bulk GaSb (F-43m) in which Ge substitutes for 6.25% of the Ga (N_Ge = 1.1×10²¹ cm⁻³), ordered neutral dopants, undoped-host lattice (r2SCAN+rVV10), site sym. -43m
functional: r²SCAN
remark: not checked against measurements
mean nearest-neighbor distance of Ge: 2.691 Å
displacement of Ge from the lattice site: 0.00 Å
mean nearest-neighbor distance of the replaced atom in the undoped host: 2.643 Å